| compound | case | functional | remark | reaction threshold energy from thermochemistry at 0 K [eV] |
|---|---|---|---|---|
| gas-phase ion-pair formation e⁻ + Ir(dmae) → Ir⁻ + dmae⁺ (rearranged) + e⁻ | dmae: 2-dimethylaminoethoxo | PBE0-D3(BJ)//ωB97X-D3(BJ) | not checked against measurements | 6.77 |
| electron-impact cracking of SiOF₂ gas to SiOF⁺ + F + 2e⁻ | - | PBE0-D3(BJ)//ωB97X-D3(BJ) | not checked against measurements | 16.19 |
| electron-impact dissociative attachment of RuO₂Cl₂ gas forming RuOCl₂ and O⁻ | - | CCSD(T)//ωB97X-D3(BJ) | not checked against measurements; some of this molecule's thresholds have a large triples correction; a ground state's spin is unsure; spin-contaminated | 2.53 |
| electron-impact dissociative attachment of SiF₂Cl₂ gas forming SiF₂Cl and Cl⁻ | - | B2GP-PLYP-D3(BJ)//ωB97X-D3(BJ) | not checked against measurements | 1.33 |
| dissociative attachment (e + Co(O₂CH) → O₂CH⁻ + Co, gas phase) | - | ωB97M-V//ωB97X-D3(BJ) | not checked against measurements | 0.70 |
| gas-phase dissociative electron attachment e⁻ + GaCl2(OMe) → GaCl2⁻ + OCH3 | - | PBE0-D3(BJ)//ωB97X-D3(BJ) | not checked against measurements | 0.43 |
| gas-phase dissociative ionization e⁻ + GeHMeCl2 → GeHMeCl⁺ + Cl + 2 e⁻ | - | CCSD(T)//ωB97X-D3(BJ) | not checked against measurements | 11.62 |
| electron-impact ion-pair formation from gas-phase Nb(NH₂)₄ yielding Nb(NH₂)₃⁺ and NH₂⁻ | - | B2GP-PLYP-D3(BJ)//ωB97X-D3(BJ) | not checked against measurements | 9.03 |
| the gas-phase dissociative ionization e⁻ + MnO(OH)2 → MnO(OH) + OH⁺ + 2 e⁻ | - | PBE0-D3(BJ)//ωB97X-D3(BJ) | not checked against measurements | 16.10 |
| the gas-phase dissociative ionization e⁻ + Zn(MeCp) → Zn⁺ + MeCp + 2 e⁻ | - | B2GP-PLYP-D3(BJ)//ωB97X-D3(BJ) | not checked against measurements | 9.91 |
| the gas-phase dissociative ionization e⁻ + BF → B + F⁺ + 2 e⁻ | - | ωB97M-V//ωB97X-D3(BJ) | not checked against measurements | 25.31 |
| the gas-phase ion-pair formation e⁻ + SnMe2(NH2) → SnMe2⁺ + NH2⁻ + e⁻ | - | r²SCAN-D4//ωB97X-D3(BJ) | not checked against measurements | 9.16 |
| gas-phase ion-pair formation e⁻ + CoCp(CO)(PH3) → CoCp(PH3)⁻ + CO⁺ + e⁻ | - | B2GP-PLYP-D3(BJ)//ωB97X-D3(BJ) | not checked against measurements; the double hybrid and the other functionals disagree; spin-contaminated; an electronic state is unsure | 16.97 |
| gas-phase dissociative ionization e⁻ + Si(O)MeCl → SiOCl⁺ + CH3 + 2 e⁻ | - | r²SCAN-D4//ωB97X-D3(BJ) | not checked against measurements | 12.80 |
| gas-phase dissociative ionization e⁻ + WEtCl5 → WEtCl4⁺ + Cl + 2 e⁻ | - | B2GP-PLYP-D3(BJ)//ωB97X-D3(BJ) | not checked against measurements | 9.98 |
| gas-phase dissociative ionization e⁻ + Sb(vinyl)Cl2 → Sb(vinyl)Cl + Cl⁺ + 2 e⁻ | - | CCSD(T)//ωB97X-D3(BJ) | not checked against measurements | 16.25 |
| the gas-phase dissociative electron attachment e⁻ + aniline → Ph⁻ + NH2 | - | ωB97M-V//ωB97X-D3(BJ) | not checked against measurements | 3.36 |
| electron-impact cracking of ZrF(OH)₂ gas to Zr(OH)₂⁺ + F + 2e⁻ | - | B2GP-PLYP-D3(BJ)//ωB97X-D3(BJ) | not checked against measurements | 13.09 |
| the gas-phase dissociative electron attachment e⁻ + InMe2(NSi2H6) → InMe(NSi2H6)⁻ + CH3 | - | B2GP-PLYP-D3(BJ)//ωB97X-D3(BJ) | not checked against measurements | 0.52 |
| the gas-phase dissociative electron attachment e⁻ + TaHCl → TaCl⁻ + H | - | CCSD(T)//ωB97X-D3(BJ) | not checked against measurements; includes a large, rough spin-orbit shift; a ground state's spin is unsure | 1.64 |
| gas-phase dissociative electron attachment e⁻ + ZrCpBr3 → ZrCpBr2⁻ + Br | - | ωB97M-V//ωB97X-D3(BJ) | not checked against measurements; a ground state's spin is unsure | 2.80 |
| gas-phase dissociative ionization e⁻ + InMe2(NEt2) → InMe2⁺ + NEt2 + 2 e⁻ | - | B2GP-PLYP-D3(BJ)//ωB97X-D3(BJ) | not checked against measurements | 8.50 |
| gas-phase dissociative electron attachment e⁻ + ZrCl3(dmp) → ZrCl2(dmp)⁻ + Cl | dmp: 3-dimethylaminopropyl | PBE0-D3(BJ)//ωB97X-D3(BJ) | not checked against measurements | 4.56 |
| Cu⁻ + PF₃ channel in DEA to Cu(PF₃) in the gas phase | - | CCSD(T)//ωB97X-D3(BJ) | not checked against measurements | -0.87 |